Simulation summary

[r2SCAN] Ba3Te4O11 (P-1), (01-1) surface, ending in O over O, half a plane of O, Te and Te: surface energy = 0.33 J/m²
[r2SCAN] PbTi3O7 (P21/m), (101) surface, ending in O over Ti: surface energy = 0.74 J/m²
[r2SCAN] Sr2In2O5 (C2/m, monoclinic), (010) face, top layer Sr2In2O5, then Sr2In2O5: surface energy = 1.04 J/m²
[r2SCAN] SrAg2S2 (P-3m1, trigonal), (10-12) face, top layer S, then Ag: surface energy = 0.45 J/m²